DFT results

## LaLuAl2O6 in R32
HSE06 hybrid DFT results
computed band gap: 6.58 eV

## Sc2GaBi3 in P-6m2
DFT (PBE) results
computed band gap: 0.00 eV

## ordered Sn0.25Si0.25Ge0.5 in Cm
r2SCAN meta-GGA results
computed band gap: 0.34 eV

## Ni3Cu3Sn2 in R-3m, pressurized to 2.5 GPa
DFT (PBEsol) results
computed band gap: 0.00 eV

## CoRuGeSi in Pmm2, on the lattice of CoNiGeSi
LAK results
computed band gap: 0.00 eV

## ordered Cs0.5Rb0.5I4 in Pc, ε_biax = +2% in the (001) plane, all other strains zero
HSE06@PBE results
computed band gap: 2.62 eV

## gamma-silicon nitride
B3LYP results
computed band gap: 5.31 eV
measured: band gap = 4.8 eV (c (cubic))

## WPtS2Se2 in C2/m
HSEsol results
computed band gap: 0.00 eV

## TiTa2NbC4 in P2/m, ε_biax = +1.5% in the (001) plane, all other strains zero
r2SCAN meta-GGA results
computed band gap: 0.00 eV

## Si2GeO6 in C222, +1% axial strain in the [100] direction
DFT (PBEsol) results
computed band gap: 4.57 eV

## T1-phase sodium niobate, -4.5% (001) biaxial strain
DFT (PBE) results
computed band gap: 1.85 eV
measured: unstrained NaNbO3 (Pbcm): band gap = 3.4 eV (photoconductivity)

## ordered K0.75Rb0.25F in Cmmm
HSE06@PBE results
computed band gap: 7.88 eV

## Hf3SnO8 in P-43m
DFT (PBEsol) results
computed band gap: 3.71 eV

## MgPbZnS3 in P3m1, on the lattice of MgCdZnS3
DFT (PBEsol) results
computed band gap: 0.29 eV

## Pt2Pd2GeSi3 in Pm, -1.5% (001) biaxial strain
DFT-LDA results
computed band gap: 0.00 eV

## GaAlAsSb in R3m, -0.8% (0001) biaxial strain
DFT (PBEsol) results
computed band gap: 0.22 eV

## TiSnS4 in P2/m, constrained to the HfSnS4 lattice
vdW-DF results
computed band gap: 0.00 eV

## D022 VNi3, +1% axial strain in the [001] direction
r2SCAN meta-GGA results
computed band gap: 0.00 eV

## Ba2HfZrO6 in P4/mmm, +1.5% axial strain in the [100] direction
DFT (PBE) results
computed band gap: 3.20 eV

## CdMgS2 in P3m1
HSE06@PBE results
computed band gap: 2.96 eV

## wurtzite aluminum nitride in P6_3mc, +0.8% axial strain in the [11-20] direction
GLLB-SC results
computed band gap: 6.37 eV
measured: unstrained AlN (2H, P63mc): band gap = 6.2 eV (300 K)

## MnCoNi in P3m1, -1.5% (0001) biaxial strain
WC results
computed band gap: 0.00 eV

## silicon carbide (SiC) in P-6m2
r2SCAN+rVV10 results
computed band gap: 2.08 eV
measured: SiC (phase not stated): band gap = 2.3 eV (298 K, one of two polymorphs)

## berlinite (AlPO4) in P3121, at 15 GPa
DFT (PBEsol) results
computed band gap: 6.16 eV
measured: AlPO4 (phase not stated) at ambient pressure: optical gap = 8.1 eV